CaVP$_{2}$O$_{7}$ [No. 2]; r2SCAN+U; magnetic moment per atom 0.00 μB/atom